Computed values

formula	symmetry	case	theory	remark	result
indium monophosphide (InP)	F-43m	silicon on the phosphorus sublattice at the P-core Lomer dislocation, Burgers vector 1/2⟨110⟩, line along ⟨110⟩, glide plane (001), core structure: 5/7 ring, one defect per 16.7 Å of line	HSE06 on r2SCAN geometries	the same calculation in r2SCAN missed its lab check in Si; includes the potential of a charged line, which depends on the cell; the crystal between the cell's cores is strongly sheared	binding energy to the dislocation (positive if they attract, charge -1) 0.89 eV
boron nitride (BN)	F-43m	Be_B at the perfect screw dislocation, Burgers vector 1/2⟨110⟩, line along ⟨110⟩, lowest core structure found, one defect per 10.2 Å of line	HSE06 on r2SCAN geometries	the same calculation in r2SCAN missed its lab check in Si	binding energy to the dislocation (positive if they attract, Fermi level 1.71 eV above the valence band) 0.72 eV; binding energy to the dislocation (positive if they attract, Fermi level 4.51 eV above the valence band) 0.72 eV
boron monoarsenide (BAs)	F-43m	Cd_B at the B core of the 90° Shockley partial dislocation, Burgers vector 1/6⟨112⟩, line along ⟨110⟩, glide plane (111), core structure: glide set, with the double-period reconstruction, one defect per 13.5 Å of line	HSE06 on r2SCAN geometries	the same calculation in r2SCAN missed its lab check in Si	binding energy to the dislocation (positive if they attract, Fermi level 0.13 eV above the valence band) 2.29 eV; binding energy to the dislocation (positive if they attract, Fermi level 0.98 eV above the valence band) 1.18 eV
gallium monoarsenide (GaAs)	F-43m	Ga-site Ni at a perfect 60° dislocation with Ga core, Burgers vector 1/2⟨110⟩, line along ⟨110⟩, glide plane (111), core structure: glide set, with a 5/7 ring and a single period, one defect per 16.0 Å of line	dielectric-dependent r2SCAN hybrid on r2SCAN geometries	the same calculation in r2SCAN missed its lab check in Si; includes the potential of a charged line, which depends on the cell	binding energy to the dislocation (positive if they attract, charge -1) 0.57 eV
cadmium(II) telluride (CdTe)	F-43m	Cd vacancy at the Cd-core 30° Shockley partial, Burgers vector 1/6⟨112⟩, line along ⟨110⟩, glide plane (111), core structure: glide set, unreconstructed, one defect per 18.5 Å of line	r2SCAN meta-GGA	this method missed its lab check in Si; includes the potential of a charged line, which depends on the cell	binding energy to the dislocation (positive if they attract, Fermi level 0.36 eV above the valence band) 1.33 eV; binding energy to the dislocation (positive if they attract, Fermi level 1.12 eV above the valence band) 1.33 eV
aluminium antimonide (AlSb)	F-43m	Ge_Al at the Al core of the 30° Shockley partial dislocation, Burgers vector 1/6⟨112⟩, line along ⟨110⟩, glide plane (111), core structure: glide set, with its core atoms paired along the line, one defect per 17.5 Å of line	dielectric-dependent r2SCAN hybrid on r2SCAN geometries	the same calculation in r2SCAN missed its lab check in Si; includes the potential of a charged line, which depends on the cell	binding energy to the dislocation (positive if they attract, charge +1) 0.95 eV
Si	Fd-3m	Bi on Si's site at the 90° Shockley partial, Burgers vector 1/6⟨112⟩, line along ⟨110⟩, glide plane (111), core structure: glide set, with the single-period reconstruction, one defect per 15.4 Å of line	r2SCAN meta-GGA	this method missed its lab check	binding energy to the dislocation (positive if they attract, charge +1) 0.48 eV
wolfram (W)	Im-3m	V replacing W at a ⟨100⟩ dislocation of edge character, Burgers vector ⟨100⟩, line along ⟨011⟩, glide plane (011), one defect per 8.9 Å of line	DFT (PBEsol)	the same calculation in r2SCAN missed its lab check	binding energy to the dislocation (positive if they attract) 0.65 eV
gallium mononitride (GaN)	P63mc	Be_i at a pure-edge threading dislocation with b = 1/3⟨11-20⟩, Burgers vector 1/3⟨11-20⟩, line along [0001], glide plane (1-100), core structure: 8 ring, one defect per 10.4 Å of line	r2SCAN meta-GGA	this method missed its lab check in Si; the clean core has a lower form, which was corrected for; the core shifts or is rebuilt, so it depends on the defects' spacing	binding energy to the dislocation (positive if they attract, Fermi level 0.5 eV above the valence band) 3.26 eV; binding energy to the dislocation (positive if they attract, Fermi level 2.03 eV above the valence band) 6.85 eV
germanium (Ge)	Fd-3m	Co_i at the core of the undissociated screw dislocation, Burgers vector 1/2⟨110⟩, line along ⟨110⟩, core structure: glide set, reconstructed with a double period, one defect per 16.1 Å of line	r2SCAN meta-GGA	this method missed its lab check in Si	binding energy to the dislocation (positive if they attract, Fermi level 0.05 eV above the valence band) 0.72 eV; binding energy to the dislocation (positive if they attract, Fermi level 0.15 eV above the valence band) 0.82 eV
gallium monophosphide (GaP)	F-43m	As_Ga at the P core of the 30° Shockley partial dislocation, Burgers vector 1/6⟨112⟩, line along ⟨110⟩, glide plane (111), core structure: glide set, with its core atoms paired along the line, one defect per 15.4 Å of line	r2SCAN meta-GGA	this method missed its lab check in Si	binding energy to the dislocation (positive if they attract, Fermi level at mid-gap, charge 0 at the core and +1 in the bulk) 1.27 eV; binding energy to the dislocation (positive if they attract, charge 0) 1.21 eV
columbium (Nb)	Im-3m	Nb-site Hf impurity at the edge dislocation (b = 1/2⟨111⟩), Burgers vector 1/2⟨111⟩, line along ⟨112⟩, glide plane (110), one defect per 8.0 Å of line	DFT (PBEsol)	the same calculation in r2SCAN missed its lab check in other metals	binding energy to the dislocation (positive if they attract) 0.46 eV
carborundum (SiC)	P63mc	O interstitial at the Si-core 90° basal Shockley partial dislocation, 4H polytype, Burgers vector 1/3⟨1-100⟩, line along ⟨11-20⟩, glide plane (0001), core structure: glide set, with the double-period reconstruction, one defect per 12.3 Å of line	HSE06 on r2SCAN geometries	the same calculation in r2SCAN missed its lab check in Si	binding energy to the dislocation (positive if they attract, charge 0) 3.31 eV
zinc monoxide (ZnO)	P63mc	Cd substituting for Zn at an undissociated basal screw dislocation, Burgers vector 1/3⟨11-20⟩, line along ⟨11-20⟩, core structure: shuffle set, in the middle of a six-membered ring, one defect per 12.9 Å of line	dielectric-dependent r2SCAN hybrid on r2SCAN geometries	the same calculation in r2SCAN missed its lab check in Si	binding energy to the dislocation (positive if they attract, charge 0) 0.56 eV
gallium(III) antimonide (GaSb)	F-43m	H_i at the Sb-terminated core of the 90° Shockley partial, Burgers vector 1/6⟨112⟩, line along ⟨110⟩, glide plane (111), core structure: glide set, with the double-period reconstruction, one defect per 17.3 Å of line	dielectric-dependent r2SCAN hybrid on r2SCAN geometries	the same calculation in r2SCAN missed its lab check in Si; includes the potential of a charged line, which depends on the cell; an electronic state is unsure	binding energy to the dislocation (positive if they attract, Fermi level at mid-gap, charge -1 at the core and +1 in the bulk) 1.03 eV
C	Fd-3m	interstitial H at the 90° Shockley partial, Burgers vector 1/6⟨112⟩, line along ⟨110⟩, glide plane (111), core structure: glide set, with the double-period reconstruction, one defect per 10.1 Å of line	r2SCAN meta-GGA	this method missed its lab check in Si	binding energy to the dislocation (positive if they attract, Fermi level 0.01 eV above the valence band) 2.41 eV; binding energy to the dislocation (positive if they attract, Fermi level 3.88 eV above the valence band) 3.40 eV